Calculated properties

Ni5GeAs2 [Immm] / PBEsol / DOS near E_F (about ±0.2 eV): 0.682 states/eV per atom / G_Hill: 60.82 GPa / VRH-averaged elastic modulus E: 163.9 GPa / Poisson's ratio (Hill): 0.348 / polycrystalline longitudinal sound velocity: 5.504 km/s / polycrystalline transverse sound velocity: 2.660 km/s
YIn2SnSe4 [P2/m], Bi substituting for Sn, 1 in 4 / PBEsol / DOS near E_F (about ±0.4 eV): 0.285 states/eV per atom
Mn₃Si(1 0 0) [Pmmn], 4.1 Å thick film / r2SCAN (remark: doubtful) / work function φ: 4.57 eV
ordered CdTe₀.₃₇₅Se₀.₅S₀.₁₂₅ [P3m1] / PBEsol / direction-averaged hole mass m_h (harmonic mean): 0.145 m0 / mixing enthalpy with respect to P3m1 Cd₂SeS and P3m1 Cd₂TeSe: 1.886 meV per atom
Hf₄CoAg(1 1 0) [P4/mmm], 8.9 Å thick film / SevenNet-l3i5 (machine-learned potential) / surface energy: 1.47 J/m^2
Ti3Pt5 [P4/mmm] / r2SCAN / DOS near E_F (about ±0.2 eV): 0.478 states/eV per atom
MgZn₂SSe₂(112̄0) [P3m1], 8.0 Å thick film / LDA / IP: 6.12 eV
MgLu₂TiO₆(0 1 0) [P2₁/c], 8.3 Å thick film / HSE06 / E_vac − E_CBM: 2.31 eV
MgYAu2 [P63/mmc], Ag substituting for Mg, 1 in 8 / r²SCAN+SOC / substitution energy E_sub: 0.77 eV
La₃In₄Ge [I4/mcm], Si incorporated on the Ge sublattice (Si_Ge), on 1 of 4 sublattice sites / r²SCAN+SOC / substitution energy E_sub: 0.51 eV
Sc₅Co [C2/m] / HSE06 (remark: doubtful: it includes the strain energy of another functional's geometry) / ΔE_f: -0.03 eV atom⁻¹
Cd₂Zn₄S₂Te₃Se [Cm] / PET-MAD-S 1.6 (machine-learned potential) / volume per atom: 26.4 Å³ per atom
ordered W₀.₇₅Mo₀.₂₅ [P4/nmm] / r2SCAN / DOS near E_F (about ±0.2 eV): 0.454 states/eV per atom
ordered TiCl₁.₅Br₁.₅ [P6̄2m], neutral Ti vacancy (V_Ti), relative to the pure elements, supercell of 24 atoms / r²SCAN+D3(BJ) / E_form: 3.00 eV
LiCa₂NTe [P4/mmm] / WC / calculated largest gap near E_F: 0.424 eV / calculated HOMO-LUMO gap: 0.424 eV
Ti2GaC MAX phase [P63/mmc], Pt substituting for Ga, 1 in 8 / PBEsol / DOS near E_F (about ±0.4 eV): 0.484 states/eV per atom
K₂NaNbSe₄(1 0 0) [I4̄2m], 15.9 Å thick film / TASK (remark: doubtful: the cells may differ in a second way, such as a distortion that only some of them made, so their differences needn't come from the stated change) / E_vac − E_CBM: 3.49 eV
Ca₂CuO₃ [Immm], Mg incorporated on the Cu sublattice (Mg_Cu), on 1 of 5 sublattice sites / SOGGA / DOS near E_F (about ±0.4 eV): 0.131 states/eV per atom
Li₄BaAs₂ [R3̄m], Si incorporated on the As sublattice (Si_As), on 1 of 14 sublattice sites / DSH / calculated largest gap near E_F: 0.963 eV / calculated HOMO-LUMO gap: 0.000 eV
NaAgIn₂Te₄(1 0 0) [I4̄2m], 6.4 Å thick film / HSE06 / E_vac − E_CBM: 3.84 eV
Ta2MoCo9 [P4/mmm], Cu substituting for Co (site 3 of 4), 1 in 36 / r²SCAN-L (remark: doubtful: it includes the strain energy of another functional's geometry) / substitution energy E_sub: 0.52 eV
ordered LaPd₂Ga₁.₅Al₀.₅ [P4̄m2] / HSEsol / DOS near E_F (about ±0.4 eV): 0.562 states/eV per atom
SrPdAs [Cmcm] / PBEsol (remark: doubtful) / DOS near E_F (about ±0.4 eV): 0.607 states/eV per atom
AgCu(112̄0) [R3̄m], 6.9 Å thick film / vdW-DF-cx / work function φ: 4.13 eV